Calculated properties

Ru(0001) surface with a 1/4 ML p(2×2) oxygen adlayer in hcp hollow sites, surface Ru atom (bonded to O and 9 Ru, and to Zn of the adsorbate; 1.1 Å below the adsorbate-free surface's top heavy atom; one of 2 alike) beside reacted ZnEt2 (split into C2H5Zn (on Ru) and C2H5 (on Ru)), coverage 0.57 per nm² by r2SCAN+rVV10 (remark: other products may be lower) -> Ru-O bond distance 2.02 Å, shortest Ru–Ru bond 2.55 Å, largest bond length d(Ru–Ru) 2.83 Å, interatomic distance of the Ru-Zn bond (substrate to adsorbate) 2.62 Å